Relaxed structures from a DFT study of B on O's site in MgZnO2 (Pmc21)

They can include metastable forms and reference structures, such as a clean host or a free molecule. Learned potentials proposed many of the starting structures, and made any amorphous part.

A periodic cell (BMg16O31Zn16, charge -3), relaxed in DD-RSH-CAM:
64
Lattice="-6.5291 5.614 5.1527 -6.5291 5.614 -5.1527 -6.5291 -5.614 5.1527" pbc="T T T"
Mg -6.531 4.497 -2.673
Mg -9.741 4.705 -2.576
O -8.196 3.608 -2.027
O -4.866 3.609 -2.028
O -9.944 6.562 -1.993
Mg -6.53 0.923 -0.071
Zn -8.077 3.8 -0.05
Zn -4.983 3.8 -0.05
Mg -9.743 0.937 -0.014
Mg -3.317 0.937 -0.015
Zn -11.392 3.806 -0.014
Mg -9.711 6.589 -0.048
Zn -11.368 9.317 -0.006
Mg -13.059 0.975 0.393
O -11.289 1.947 0.442
O -8.112 1.872 0.535
O -4.948 1.872 0.536
O -13.059 10.145 0.471
O -13.059 4.702 0.596
O -9.729 4.732 0.562
O -11.399 7.417 0.556
O -6.53 4.672 0.814
Zn -8.109 1.904 2.52
Zn -4.95 1.904 2.521
Mg -9.73 4.703 2.523
Zn -14.714 7.372 2.542
Zn -11.404 7.372 2.542
Mg -9.849 -0.908 2.577
Mg -6.53 -0.914 2.551
Zn -14.742 1.867 2.561
Zn -11.377 1.869 2.562
Mg -13.059 4.524 2.573
Mg -6.53 4.719 2.77
B -13.058 0.942 3.078
O -13.059 6.452 3.128
O -8.169 -1.768 3.158
O -4.891 -1.768 3.157
O -9.645 0.948 3.16
O -6.53 0.938 3.175
O -8.17 3.756 3.166
O -4.89 3.756 3.166
O -14.8 3.878 3.155
O -11.317 3.88 3.155
O -16.343 6.509 3.193
O -9.775 6.509 3.193
Zn -8.198 -1.809 5.139
Mg -6.53 0.942 5.136
Mg -9.878 0.975 5.105
Zn -14.673 3.689 5.117
Zn -11.446 3.689 5.117
Zn -8.221 3.703 5.147
Mg -13.058 0.966 5.268
O -8.299 -3.667 5.595
O -9.86 -0.882 5.716
O -8.19 1.803 5.709
O -13.059 4.702 5.742
O -16.307 4.69 5.764
O -9.812 4.69 5.763
O -14.725 1.9 5.928
O -11.392 1.9 5.929
Mg -9.858 -0.912 7.677
Zn -14.669 1.912 7.902
Zn -11.449 1.912 7.902
O -13.059 0.956 8.529

A periodic cell (BMg16O31Zn16, charge +3), relaxed in HSE06 with forces of up to 0.15 eV/Å left:
64
Lattice="-6.5291 5.614 5.1527 -6.5291 5.614 -5.1527 -6.5291 -5.614 5.1527" pbc="T T T"
O -6.421 5.288 -4.515
Mg -9.773 4.649 -2.515
Mg -6.515 4.724 -2.47
O -8.127 3.742 -2.03
O -4.874 3.769 -2.031
O -9.663 6.566 -2.038
Zn -4.836 3.72 -0.064
Zn -8.204 3.747 -0.045
Mg -9.823 6.576 -0.031
Mg -9.886 0.98 0.094
Mg -6.558 1.009 0.103
Zn -11.464 3.763 0.061
Mg -13.019 6.579 0.08
Zn -11.337 9.412 0.071
Mg -3.269 1.067 0.329
O -6.506 4.631 0.443
O -9.813 4.704 0.63
B -12.912 1.095 0.659
O -11.72 1.78 0.652
O -8.243 1.916 0.684
O -4.923 1.918 0.704
O -13.024 4.719 0.688
O -11.404 7.532 0.667
Mg -6.403 4.42 2.365
Mg -9.78 -0.876 2.637
Zn -8.204 1.854 2.65
Mg -16.276 4.621 2.648
Mg -9.824 4.668 2.595
Mg -6.501 -0.908 2.656
Zn -4.861 1.87 2.691
Mg -13.027 4.675 2.659
Zn -14.673 7.423 2.704
Zn -11.384 7.472 2.664
Zn -11.673 1.818 3.004
Zn -14.347 1.794 3.098
O -4.883 -1.873 3.244
O -8.151 -1.799 3.232
O -14.64 3.727 3.21
O -11.395 3.75 3.242
O -9.872 0.993 3.269
O -6.537 0.981 3.255
O -4.863 3.745 3.271
O -8.088 3.91 3.345
O -16.337 6.513 3.276
O -12.998 6.545 3.278
O -9.575 6.518 3.426
Mg -7.736 5.753 4.161
Zn -8.039 -1.871 5.2
Mg -9.813 0.826 5.249
Zn -8.525 3.424 5.225
Zn -11.463 3.802 5.223
Zn -14.672 3.869 5.185
O -7.657 -3.945 5.564
Mg -13.057 0.962 5.722
O -14.745 1.929 5.654
O -9.733 -1.055 5.812
O -8.169 1.732 5.846
O -11.354 1.907 5.792
O -13.044 4.747 5.848
O -16.301 4.753 5.837
O -9.731 4.755 5.8
Zn -14.795 2.076 7.603
O -13.145 0.805 7.846
Zn -11.403 1.862 7.818

A periodic cell (BMg16O31Zn16, charge +2, atomic moments summing to 0.7 μB), relaxed in r2SCAN with forces of up to 0.20 eV/Å left:
64
Lattice="-6.5291 5.614 5.1527 -6.5291 5.614 -5.1527 -6.5291 -5.614 5.1527" pbc="T T T"
B -8.569 6.99 -3.072
Mg -6.519 4.678 -2.639
O -9.687 6.584 -2.38
O -8.127 3.784 -2.024
O -4.897 3.793 -2.034
Mg -3.445 0.846 -0.142
Mg -6.567 0.958 -0.052
Zn -4.879 3.758 -0.05
Mg -9.722 6.602 -0.135
Mg -9.803 0.962 0.033
Zn -8.111 3.738 -0.034
Zn -11.379 3.771 0.032
Mg -13.006 6.577 -0.023
Zn -11.402 9.368 0.008
O -4.941 1.874 0.497
O -9.733 4.758 0.494
O -11.342 7.466 0.501
O -13.053 10.359 0.543
O -11.476 1.863 0.58
O -8.17 1.871 0.58
O -13.049 4.684 0.574
O -6.49 4.637 0.661
Zn -5.011 1.938 2.437
Mg -3.257 -1.071 2.469
Mg -12.98 4.72 2.537
Mg -9.715 4.674 2.474
Zn -11.413 7.525 2.496
Mg -6.492 -0.957 2.575
Mg -9.774 -0.943 2.588
Zn -11.339 1.874 2.595
Zn -8.136 1.865 2.558
Mg -16.228 4.617 2.602
Mg -6.475 4.574 2.645
Zn -14.657 7.485 2.563
O -8.137 3.742 3.144
O -11.346 3.801 3.093
O -9.772 6.549 3.083
O -13.008 6.569 3.136
O -8.135 -1.884 3.192
O -4.869 -1.834 3.203
O -9.746 0.916 3.192
O -6.491 0.915 3.162
O -14.55 3.746 3.205
O -4.811 3.721 3.177
O -16.247 6.492 3.223
Zn -13.643 1.965 3.399
Mg -6.561 -4.636 5.071
Zn -11.427 3.697 5.079
Zn -8.153 3.712 5.118
Zn -8.16 -1.774 5.155
Mg -9.736 0.957 5.168
Zn -14.667 3.868 5.194
O -14.601 1.882 5.583
O -8.098 1.853 5.737
O -9.793 4.65 5.679
O -9.776 -0.936 5.774
Mg -12.923 0.93 5.815
O -16.313 4.704 5.781
O -13 4.71 5.76
O -8.384 -3.927 5.911
O -11.286 1.904 5.856
Zn -14.741 1.912 7.673
Zn -11.278 1.907 7.841
O -13.054 0.938 8.17

A periodic cell (BMg16O31Zn16, charge +2, atomic moments summing to 0.7 μB), relaxed in r2SCAN with forces of up to 0.27 eV/Å left:
64
Lattice="-6.5291 5.614 5.1527 -6.5291 5.614 -5.1527 -6.5291 -5.614 5.1527" pbc="T T T"
Mg -6.536 4.683 -2.64
O -8.158 3.795 -2.037
O -4.93 3.785 -2.023
O -9.84 6.529 -1.963
Mg -9.617 0.852 -0.142
Zn -8.178 3.756 -0.053
Mg -6.492 0.957 -0.049
Mg -3.265 0.957 0.026
Zn -4.945 3.743 -0.032
Zn -11.425 3.829 0.007
Mg -9.856 6.569 0.016
Zn -11.432 9.336 -0.027
O -8.117 1.873 0.501
O -13.065 10.361 0.541
O -4.889 1.874 0.58
O -13.066 4.685 0.574
O -9.807 4.679 0.621
O -11.491 7.475 0.585
O -6.568 4.634 0.665
O -11.203 1.704 0.753
B -11.025 1.382 2.09
Zn -8.052 1.941 2.44
Mg -9.8 -1.067 2.476
Mg -13.135 4.715 2.535
Zn -14.699 7.529 2.492
Mg -6.562 -0.959 2.577
Mg -3.288 -0.946 2.591
Zn -14.785 1.871 2.584
Zn -4.922 1.868 2.559
Mg -9.889 4.613 2.602
Mg -6.575 4.574 2.649
Zn -11.47 7.491 2.565
O -9.904 0.983 2.792
O -4.912 3.742 3.148
O -14.766 3.792 3.097
O -16.338 6.551 3.087
O -13.11 6.563 3.139
O -4.921 -1.89 3.192
O -8.189 -1.836 3.199
O -6.568 0.918 3.157
O -11.568 3.723 3.198
O -8.241 3.726 3.177
O -9.873 6.493 3.216
Zn -12.492 1.95 3.41
Mg -9.863 0.988 5
Mg -6.498 -4.634 5.068
Mg -6.58 0.962 5.126
Zn -14.692 3.699 5.087
Zn -8.203 -1.845 5.181
Zn -8.185 3.758 5.164
Zn -11.452 3.862 5.188
O -9.849 -0.857 5.645
O -11.518 1.878 5.58
O -8.121 -3.753 5.723
O -8.245 1.854 5.65
O -16.32 4.658 5.69
Mg -13.194 0.925 5.828
O -13.112 4.707 5.758
O -9.81 4.701 5.781
O -14.831 1.9 5.856
Mg -9.864 -0.935 7.626
Zn -11.363 1.914 7.657
Zn -14.838 1.906 7.842
O -13.059 0.939 8.164
